DFT results

* InPd2Te (No. 187): BLYP volume 23.1 Å³/atom
* Rb2NaCoH6 (P-3m1): BEEF-vdW elastic stiffness constant C33 48.12 GPa, elastic stiffness constant C44 3.83 GPa, Poisson's ratio (Voigt–Reuss–Hill average) 0.243, longitudinal acoustic velocity (polycrystalline average) 3.157 km/s, polycrystalline shear wave velocity 1.841 km/s, Debye temperature (elastic) 235.4 K
* Pb2Te5 (No. 12): LDA theoretical band gap 0.43 eV
* dinickel boride (No. 140), uniaxial [001] strain of +1%: r2SCAN cell length a 4.916 Å, lattice constant c 4.256 Å, volumetric mass density 8.280 g/cm3, mean NN distance 2.113 Å, minimum first-shell coordination distance d_min of Ni 2.113 Å, maximum distance from Ni to its first-shell neighbors 2.704 Å [measured: unstrained Ni2B (CuAl2 type, I4/mcm): a = 4.99, c = 4.244 Å, density 7.9 g/cm³]